First-principles data

dinitrogen tetraoxide [P2$_1$/c] by r2SCAN+rVV10 → high-frequency edge of the phonon DOS 1850 cm⁻¹, maximum longitudinal phonon frequency at the Gamma point 1850 cm⁻¹, phonon band center 598 cm⁻¹, Debye characteristic temperature from the first moment of the phonon spectrum 1147 K, maximum phonon gap 417 cm⁻¹, energy of zero-point lattice vibrations 111.2 meV per atom
PbSbF7 [P-1], electrons by HSE06 + spin-orbit coupling → maximum S²σ/τ at 300 K 5.7 ×10¹⁰ W/(m K² s), maximum S²σ/τ at 600 K 15 ×10¹⁰ W/(m K² s), maximum S²σ/τ at 900 K 22 ×10¹⁰ W/(m K² s)
Zr$_2$SbP [P6$_3$/mmc] by DFT-r2SCAN → phonon free energy F$_{ph}$(50 K) 37 meV per atom, phonon free energy F$_{ph}$(100 K) 34 meV per atom, phonon free energy F$_{ph}$(200 K) 18 meV per atom, phonon free energy F$_{ph}$(298 K) -8 meV per atom, phonon free energy F$_{ph}$(600 K) -130 meV per atom, phonon free energy F$_{ph}$(1000 K) -350 meV per atom
RhSi3P2 [P1] by DFT-r2SCAN (remark: signs depend on the cell's orientation) → Pockels coefficient r$_{33}$ 2.20 pm/V, Pockels coefficient r$_{53}$ 1.02 pm/V, Pockels coefficient r$_{31}$ 0.85 pm/V, Pockels coefficient r$_{12}$ 0.68 pm/V, Pockels coefficient r$_{32}$ -0.66 pm/V, Pockels coefficient r$_{43}$ -0.61 pm/V